Simulation summary

Q: What does r2SCAN+rVV10 give for Cl/Pd(111) with 1.3 Cl atoms nm⁻² adsorbed on the originally clean surface (0.79 nm² cell) (remark: from a provisional projection; its electronic state is in doubt; r2SCAN+rVV10's magnetism here may be an artefact)?
A: The mean ICOHP of the intact Pd–Pd back bonds before modification, for surface Pd bonded to 1 Cl of the added atoms is -0.91 eV and the post-modification mean ICOHP of surviving Pd-Pd back bonds at surface Pd bonded to 1 added Cl is -0.83 eV.